monoclinic C₆HCl₂N₃O₆ (C2, monoclinic) by HSE06+BSE -> binding energy of the lowest direct exciton 3.606 eV, energy of the lowest bright exciton 2.719 eV
SrCaF4 (Cmcm) by HSE06+BSE -> binding energy of the lowest direct exciton 1.641 eV, energy of the lowest bright exciton 5.807 eV, refractive index at 589 nm with excitons 1.458